Simulation summary

tetragonal HfO₂ (P42/nmc) whose O sites are 6.25% vacant, uncompensated, variable-cell relaxation to zero stress, Hf₃₂O₆₀ supercell by DFT-LDA (remark: not checked against measurements; the tetragonal cell is distorted, and is tetragonal only on average) → calculated band gap (counting any defect levels) 0.42 eV
gas-phase oxidative addition CoCp(CO) + N2H4 → Co(NH2)2Cp(CO) by r²SCAN-D4//ωB97X-D3(BJ) (remark: the same calculation in ωB97M-V missed its lab check on transition metals' reaction enthalpies) → heat of reaction ΔH at 298 K -92.4 kJ mol⁻¹
wurtzite GaN with Ca on 12.5% of the cation sites and Hf on 12.5% of the cation sites, stress-free, one quasi-random Ga36Ca6Hf6N48 cell by DFT (PBEsol) (remark: not checked against measurements) → piezoelectric coupling coefficient kt^2 5.9 %
a-In–Ga–Zn–O with cation ratio In:Ga:Zn = 4:2:3, O atom (bonded to 2 In and 1 Ga; 2.78 Å from the defect) at interstitial H (charge -1; as H on metal; nearest metals Ga at 1.8 Å, In at 1.8 Å, Zn at 2.5 Å, In at 2.8 Å and Ga at 2.8 Å) by HSE06 on r²SCAN geometries (remark: such values missed their lab check; a learned potential made the glass; usually not the lowest form at this charge) → nuclear quadrupole coupling constant C_Q of ¹⁷O 5.29 MHz
W2As3 (space group C2/m), r2SCAN structure, axes b < c < a by PBEsol + Boltzmann transport with a constant mean free path (remark: the same calculation in r2SCAN missed its lab check; a component's sign depends on the scattering that is assumed) → orientation-averaged normal Hall coefficient at 295 K (low field, negative for n-type conduction) -2.72 ×10⁻¹⁰ m³/C
SiBr(ads) on Si-precovered Mo(110) with an Si areal density of 14.3 × 10^14 cm⁻², lateral cell area: 1.12 nm² by optB88-vdW//rev-vdW-DF2 (remark: the same calculation in rev-vdW-DF2 missed its lab check on clean surfaces) → formation energy w.r.t. SiH₄(g) + HBr(g) + H₂(g) -1.12 eV, adsorption energy difference from the bare surface (positive if weaker) 1.32 eV
MoFCl + Cl⁻ channel of DEA to gaseous MoFCl₂ by CCSD(T)//ωB97X-D3(BJ) (remark: not checked against measurements) → thermodynamic energy threshold E_thr at 0 K 0.50 eV
tetragonal Hf₀.₅Zr₀.₅O₂:Ga,Nb (P42/nmc, 12.5% Ga and 12.5% Nb relative to all cations), zero pressure, one Hf₁₂Zr₁₂Ga₄Nb₄O₆₄ SQS by DFT-LDA (remark: the same calculation in r2SCAN+rVV10 missed its lab check; the tetragonal cell is distorted, and is tetragonal only on average) → E − E_Pca2_1 -12.8 meV per formula unit
orthorhombic Ca₂Cu₂Ga (space group Immm), relaxed using the r2SCAN functional, a the shortest axis and c the longest by r²SCAN + spin-orbit coupling + Boltzmann transport with a constant mean free path (remark: not checked against measurements) → Δρ⊥/ρ0 (orbital, averaged over three axes, Bλ = 100 T·nm) 1.7 %, Δρ⊥/ρ0 (orbital, averaged over three axes, Bλ = 1000 T·nm) 51 %, orbital Δρ∥/ρ0 averaged over three axes at Bℓ = 100 T·nm 0.80 %, orbital Δρ∥/ρ0 averaged over three axes at Bℓ = 1000 T·nm 18 %
polar orthorhombic (Pca21) ZrO2 with Ge on 6.25% of the cation sites, (111) film at +2% biaxial strain, one quasi-random Zr30Ge2O64 cell by DFT (PBEsol) (remark: not checked against measurements; the polar phase is strongly distorted) → a lattice parameter 5.329 Å, unit-cell edge b 5.064 Å, lattice constant c 5.076 Å
a shorted capacitor of tetragonal (P4mm) BaTiO3 (001) between Pt(001) electrodes, 17 cation planes thick, ending in BaO, fcc Pt strained to fit the film, abrupt single-domain model by LDA on r²SCAN+rVV10 geometries (remark: not checked against measurements) → E⊥ in the film (normal to the film plane, negative if opposing P) 1.1 MV/cm
Ba2Cd3Bi4 (space group Cmce), r2SCAN structure, axes a < c < b by HSE06 + Boltzmann transport with a constant mean free path (remark: the same calculation in r2SCAN missed its lab check; without dispersion, so weakly bound layers or chains may lie too far apart; the mean Hall coefficient's sign depends on the scattering that is assumed; may not be converged; so anisotropic that a polycrystal's value can lie far from the mean) → ordinary RH at 295 K (H ∥ a, low-field limit, negative if electron-like) 27.7 ×10⁻¹⁰ m³/C, ordinary RH at 295 K (H ∥ b, low-field limit, negative if electron-like) 5.67 ×10⁻¹⁰ m³/C, low-field ordinary Hall coeff. (295 K, B ∥ c, n-type negative) 4.13 ×10⁻¹⁰ m³/C, orientation-averaged normal Hall coefficient at 295 K (low field, negative for n-type conduction) 12.5 ×10⁻¹⁰ m³/C
P42/nmc Hf₀.₅Zr₀.₅O₂ containing 3.12 cation% Al, 3.12 cation% Y and compensating vacancies on 1.56% of O sites, zero pressure, one Hf₁₅Zr₁₅AlYO₆₃ SQS by r2SCAN meta-GGA (remark: the same calculation in r2SCAN+rVV10 missed its lab check) → E − E_Pca2_1 16.6 meV per formula unit
an O vacancy holding one H in amorphous In2O3, charge +1, with H bonded to In at 1.86 Å, In at 2.34 Å, and 2.67 Å from the nearest O by r2SCAN meta-GGA (remark: a learned potential made the glass; this method's wavenumbers just missed their lab check) → highest-frequency H vibrational mode (harmonic) 1275 cm^-1, H Bader charge -0.46 e
N₂ adsorbed on hydroxylated anatase TiO₂(001) with 4.7 × 10¹⁴ terminal OH per cm², non-dissociative adsorption, θ = 0.78 nm⁻² by RPBE-D3//r²SCAN+rVV10 (remark: not checked against measurements; the real surface's reconstruction is left out) → Ead (negative values indicate attraction to the surface) -0.19 eV
amorphous In-Ga-Zn oxide (In:Ga:Zn = 5:1:3), O atom (bonded to 1 In, 1 Ga and 1 Zn; 3.21 Å from the defect) at an O vacancy holding two H (charge +2; as one H on metal and a hydroxyl; the missing O was bonded to 3 In and 1 Ga; nearest metals Ga at 1.8 Å, In at 2.3 Å, In at 2.3 Å, In at 2.3 Å and In at 3.5 Å) by r2SCAN meta-GGA (remark: not checked against measurements; a learned potential made the glass; without the cell's charged background, about 0.2 eV higher per unit of positive charge; with the core hole its sign may differ) → O 1s XPS binding energy shift (initial-state approximation) referenced to the mean of all O sites in the defect-free film 0.17 eV, ΔEB(O 1s, initial state) with respect to the same site in the defect-free cell 0.04 eV
dissociative electron ionisation of an isolated AsH(NH₂) molecule into As(NH₂)⁺, atomic hydrogen and 2 outgoing electrons by CCSD(T)//ωB97X-D3(BJ) (remark: not checked against measurements) → thermodynamic energy threshold E_thr at 0 K 10.37 eV
bilayer of MoSSe (S-Mo-Se from the bottom) in AbA BaB stacking, site order: bottom to top, uppercase = anion by HSE06 on r²SCAN+rVV10 geometries (remark: not checked against measurements) → calculated band gap 1.23 eV
Ru at the Σ11 (113)[1-10] symmetric tilt grain boundary in fcc Ir, substituting for Ir, 2.72 solute atoms per nm² by PBEsol + spin-orbit coupling + Landauer transport (remark: the same calculation in r2SCAN missed its lab check on pure metals' clean boundaries; the solute hardly binds there; the solute's site lies off the boundary plane; may not be converged) → ΔRA relative to the clean boundary 0.020 fΩ m², Sharvin-corrected specific resistance 0.348 fΩ m², average electron reflection coefficient 40.3 %, Landauer conductance per unit area 1.157 ×10¹⁵ S/m²
tBuCOOH adsorbed on hydroxylated α-Al2O3(0001), with 15.3 bridging OH per nm², coverage 0.73 per nm², intact by r²SCAN+rVV10 → adsorbate net charge from Bader analysis -0.06 e, ΔE_vac on adsorption 0.09 eV
pristine Si(100) in the p(2×2) buckled-dimer reconstruction after an uptake of 1.7 Cl atoms nm⁻², recoil ejection of SiCl from the surface, surface-normal impulse toward the vacuum on all of SiCl, linked to the slab by 3 Si–Si bonds, its Si located 1.93 Å below the uppermost atom, 1.18 nm² cell at 0 K by r²SCAN molecular dynamics (remark: this method missed its lab check on differences between elements' cohesive energies; the threshold for a recoil of one of its atoms alone could be quite different) → energy threshold for recoil-induced ejection (E_thr) 8.98 eV, ratio of the threshold recoil energy Tth to the fixed-atom removal energy E_rem 1.49
bare tungsten(110), reaction Hf(NMe2)4 → C8H23HfN4* + H* (by C-H scission; Hf(NMe2)4 = tetrakis(dimethylamido)hafnium) at a full inhibitor layer of benzenethiol (bound by PhSH → C6H5* + S* + ½ H2; 2.0 per nm²), less one molecule per cell,, slab cell with a surface area of 1.48 nm² by r²SCAN+rVV10 → atoms-in-molecules (AIM) charge of the reacting W atom at the transition state 0.21 e, atoms-in-molecules (AIM) charge of the reacting C atom at the transition state 0.05 e, atoms-in-molecules (AIM) charge of the reacting H atom at the transition state -0.13 e
CuCl₂(001) slab, reaction Cu* + Cl* + HCOOH(g) → Cu(HCOO)* + HCl(g) at a top Cu atom (originally bonded to 4 Cl), A = 1.67 nm² per surface cell by rev-vdW-DF2//r²SCAN+rVV10 (remark: not checked against measurements; a lower magnetic state may exist; its electronic state is in doubt) → ΔE_uptake of the ligand 0.62 eV
clean (100)-oriented TiN surface, reaction Mo(MeCp)(CO)2(NO) → O* + C8H7MoNO2* (Mo(MeCp)(CO)2(NO) = dicarbonyl(methylcyclopentadienyl)(nitrosyl)molybdenum) at a full inhibitor layer of butanethiol (bound by BuSH → C4H9S* + ½ H2; 5.6 per nm²), slab cell with a surface area of 1.78 nm² by r²SCAN+rVV10 (remark: not checked against measurements; a structure isn't fully relaxed; the inhibitors move aside, over an unknown barrier; the reference layer relaxed to a lower form; the top may be a constrained point on the way into the layer) → apparent barrier (transition state vs. separated reactants) 5.53 eV, ΔE‡ shift of the TS level by the inhibitor (inhibited − uninhibited, best site on each) 8.04 eV
gaseous GeFI, name: fluoroiodogermylene by CCSD(T)//ωB97X-D3(BJ) (remark: not checked against measurements; probably a little low, as the bonds to iodine come out too short) → VEA 1.17 eV, negative-ion vertical detachment energy 1.55 eV
α-cristobalite SiO2(101) with 4.9 single silanols per nm², etch step (*O)3Si(SH) + H2O(g) → (*O)3Si(OH) + H2S(g) (H2O replacing SH), 1.63 nm² cell by r²SCAN+rVV10 (remark: this method missed its lab check on barriers; a higher saddle may lie on the way) → energy barrier from the adsorbed reactants to the transition state 1.32 eV, E(TS) − E(separated reactants) 0.56 eV, reverse activation energy relative to the adsorbed products 1.44 eV
a-ZrO₂ on a-Al₂O₃, O atom (bonded to 4 Zr at 2.12 to 2.29 Å; 4.4 Å into the amorphous ZrO2 from the interface) in a stack by HSE06 hybrid DFT (remark: one small model of the interface) → q_IAO(O) in the ground state -0.80 e
gaseous SbH2(iPr) by PBE0-D3(BJ) → Sb-H bond distance, center to ligand 1.713 Å, Sb-C bond distance, center to ligand 2.183 Å, IAO net atomic charge on the central antimony atom 0.38 e, Bader partial charge on the Sb centre 0.96 e
a-Si₃N₄ with 4.3 NH₂/nm² and 4.3 NH/nm², reaction N-H* + Ru(tmm)(CO)3 → N-Ru(CO)3(tmm·H)* (Ru(tmm)(CO)3 = tricarbonyl(trimethylenemethane)ruthenium) at a full inhibitor layer of butanal (bound by butanal → C4H8O*; 0.9 per nm²), slab cell with a surface area of 1.16 nm² by ωB97M-V//r²SCAN+rVV10 (remark: not checked against measurements; its edge-sharing tetrahedra may be unusually reactive; one patch of a glass that a learned potential made; the slab has a lower form) → E(adsorbed products) − E(separated reactants) -0.43 eV
one Ta atom on free-standing pristine monolayer GaSe by RPBE on r²SCAN+rVV10 geometries (remark: not checked against measurements; a trap on the path costs more to leave; the highest hop lies on one face, not in the crossing) → penetration barrier through the sheet from the landing site 0.08 eV
In-Ga-O in the amorphous phase (In:Ga at. ratio 3:1), In atom (bonded to 6 O; 3.88 Å from the defect) at interstitial H (charge -1; as a hydroxyl; nearest metals In at 2.6 Å, In at 2.8 Å, In at 2.8 Å, In at 2.9 Å and Ga at 3.0 Å) by r2SCAN meta-GGA (remark: such values missed their lab check, which had only other elements; a learned potential made the glass; the structure isn't a minimum in HSE06; it may ionize in a larger cell; metals trap two of the electrons, and in HSE06 such forms are almost never as stable as charge +1; includes a lasting rearrangement of the glass; the sign means little, as η is near 1) → ¹¹⁵In quadrupole coupling C_Q (eQV_zz/h) -114 MHz, η (EFG) 1
Ge4Se3S (space group P-1), F on Se's site, an ordered alloy, on the 2i site with 3 Ge neighbours at a mean 2.57 Å by r²SCAN+rVV10 with HSE06 band edges (remark: this method missed its lab check) → highest stable charge q 1 e, lower end of the stable charge-state range -1 e